DFT results

Si (silicon), F interstitial defect next to an O interstitial defect (F_{i}–O_{i}), charge 0, spin 1/2, about Cs symmetry, nucleus: Si with 3 Si at 2.31 to 2.33 Å and 1 F at 2.40 Å, with the most spin
functional: DD-PBE0 on HSE06 geometries
remark: this charge is never the stable one
net spin within the atom's Voronoi cell: 0.334 electrons